Computed values

Ti4NbN5 (I4/mmm); MACE-MPA-0 (machine-learned potential); elastic tensor component C44 106.6 GPa; Poisson's ratio from the Hill-averaged bulk and shear moduli 0.260; aggregate compressional wave velocity VP 8.691 km/s; vt (polycrystal) 4.948 km/s; Debye temperature (elastic) 764.0 K
Pt4GeSi3 (Pm), +0.8% uniaxial strain along [010]; WC; density of states within about 0.2 eV of the Fermi energy 0.244 states/eV per atom
RbLiS (P6_3/mmc), with the lattice vectors of KLiS; r²SCANh; calculated electronic band gap 4.28 eV
SnSi3O8 (Immm), -3% biaxial (001) strain at constant perpendicular cell length; PBEsol; me* 0.38 m₀
HfSe2, 2D sheet, +2% equibiaxial in-plane strain; PBE+SOC; ionization energy 5.43 eV
Sn3STe2 (P-3m1); WC; bulk modulus 53 GPa
In4P3N (P-43m), (001) plane strained biaxially by +0.8%; GFN1-xTB (tight binding); V/N 24.4 Å³ per atom
BaCaPd4P4 (I4/mmm); PET-OMAD-S (machine-learned potential); softest optical mode frequency at q = 0 (negative if unstable) 70.79 cm⁻¹